DFT results

Sc2AgGa [No. 123] was studied in HSE06 hybrid DFT, where its DOS within ~0.4 eV of EF equals 0.488 states/eV per atom.
Substitutional rhodium on the iridium site (Rh_Ir) (next to 12 Ir) in Ir3Cu [No. 123] (Rh doping level: 4.17%) was studied in DFT-LDA, where its DOS within ~0.4 eV of EF equals 0.833 states/eV per atom.
Within HISS, substitutional zinc on the copper site (Zn_Cu) (site 2 of 2) in BaSr3Cu2 [No. 12] (1 out of 12) is found to have a DOS within ~0.4 eV of EF of 0.735 states/eV per atom.
Within GAM, a neutral cobalt-on-iron antisite defect (Co_Fe) (6-fold site) in FeCo2 [No. 160] (supercell size: 24 atoms) is found to have a DOS within ~0.4 eV of EF of 1.013 states/eV per atom, a spin polarization near EF of -75.79 %, a total magnetization of the cell of 49.08 μB and a largest local magnetic moment (spin contribution) of 2.956 μB.
SnSi7 [No. 11] was studied in SOGGA11, where its DOS within ~0.4 eV of EF equals 0.149 states/eV per atom.
Within HSE12s, Pd11SiIn4 [No. 5] (pair in the far arrangement) is found to have a DOS within ~0.4 eV of EF of 0.274 states/eV per atom.
Within DFT (PBEsol), MgNi2Cu3 [No. 12] is found to have a DOS within ~0.4 eV of EF of 0.644 states/eV per atom.
Within HSE06 hybrid DFT, Sc4S3 [No. 65] is found to have a DOS within ~0.4 eV of EF of 0.422 states/eV per atom.
Substitutional indium on the iridium site (In_Ir) in Y2Ir2O7 [No. 227] (1 out of 8) was studied in HSE06 hybrid DFT, where its DOS within ~0.4 eV of EF equals 0.208 states/eV per atom.
Substitutional lanthanum on the calcium site (La_Ca) in Ca2Ni4InSb3 [No. 21] (1 out of 6) was studied in HSE06 hybrid DFT, where its DOS within ~0.4 eV of EF equals 0.387 states/eV per atom.
Within AM05, CuAl2O4 spinel is found to have a DOS within ~0.4 eV of EF of 0.497 states/eV per atom, a spin polarization near EF of -65.41 % and a largest local magnetic moment (spin contribution) of 0.630 μB.
Within HSE06 hybrid DFT, a neutral ruthenium vacancy (V_Ru) in Mg3Ru2Ga3 [No. 189] (supercell size: 24 atoms) is found to have a DOS within ~0.4 eV of EF of 0.346 states/eV per atom.
A neutral thallium vacancy (V_Tl) in TlPdF3 [No. 221] (supercell size: 40 atoms) was studied in WC, where its DOS within ~0.4 eV of EF equals 0.277 states/eV per atom.
Substitutional sodium on the ruthenium site (Na_Ru) in Ru2B3 [No. 194] (1 out of 16) was studied in DFT (PBEsol), where its DOS within ~0.4 eV of EF equals 0.211 states/eV per atom.
Substitutional silver on the copper site (Ag_Cu) in Fr2CuF6 [No. 225] (1 out of 4) was studied in r2SCAN+rVV10 (remark: doubtful: the cells may differ in a second way, such as a distortion that only some of them made, so their differences needn't come from the stated change), where its DOS within ~0.4 eV of EF equals 0.289 states/eV per atom and its spin polarization near EF equals 81.77 %.
Within DFT (PBEsol), a neutral barium vacancy (V_Ba) in BaPt2As2 [No. 139] (supercell size: 25 atoms) is found to have a DOS within ~0.4 eV of EF of 0.480 states/eV per atom.
Ge9Si2C [No. 156] was studied in DFT (PBEsol), where its DOS within ~0.4 eV of EF equals 0.118 states/eV per atom.
Substitutional tin on the antimony site (Sn_Sb) in AuSb [No. 166] (1 out of 14) was studied in r2SCAN meta-GGA, where its DOS within ~0.4 eV of EF equals 0.425 states/eV per atom.
Substitutional strontium on the calcium site (Sr_Ca) (13-fold site) in Ca4In2O [No. 141] (1 out of 16) was studied in DFT (PBEsol), where its DOS within ~0.4 eV of EF equals 0.332 states/eV per atom.
Within BEEF-vdW, substitutional lanthanum on the ytterbium site (La_Yb) (site 1 of 3) in Yb7Au3 [No. 186] (1 out of 28) is found to have a DOS within ~0.4 eV of EF of 0.631 states/eV per atom.
Within DFT (PBEsol), substitutional niobium on the tantalum site (Nb_Ta) in Ba3Ta4O12 [No. 229] (1 out of 8) is found to have a DOS within ~0.4 eV of EF of 0.169 states/eV per atom.
Substitutional lithium on the copper site (Li_Cu) (site 2 of 2) in Cu3SiTe4 [No. 121] (1 out of 12) was studied in DFT (PBEsol), where its DOS within ~0.4 eV of EF equals 0.429 states/eV per atom.
A neutral yttrium vacancy (V_Y) in Y2Ir4GaGe3 [No. 115] (supercell size: 30 atoms) was studied in HSE06 hybrid DFT, where its DOS within ~0.4 eV of EF equals 0.355 states/eV per atom.
Within HSE06 hybrid DFT, Al substituting for Ga in Au5AgGa [P4/mmm] (1 in 4) is found to have a DOS within ~0.4 eV of EF of 0.242 states/eV per atom.